Task: estimate the HSE result for lithium tetrathiophosphate [P-43m, cubic].
Answer: net moment 0.00 μB/atom

Q: What does r²SCAN give for SnPb3Zr5 [P6_3/mcm, hexagonal]?
A: The net moment is 0.00 μB/atom.